P2* → 2 P* on Ni/Si-terminated NiSi(111) by harmonic transition-state theory on RPBE//rev-vdW-DF2 -> log10 of the forward rate constant in s⁻¹ at 200 °C 6.6, log10 of the forward rate constant in s⁻¹ at 300 °C 7.7, log10 of the forward rate constant in s⁻¹ at 400 °C 8.4, log10 of the reverse reaction rate per site in s⁻¹ at unit coverages and 300 °C 2.4